DFT results

At the HSE06@PBE level, cubic sodium tetraselenoantimonate shows a calculated band-gap energy of 2.00 eV.
According to SCAN, C15b HfNi5 (+3% uniaxial strain along [110]) has a calculated band-gap energy of 0.00 eV.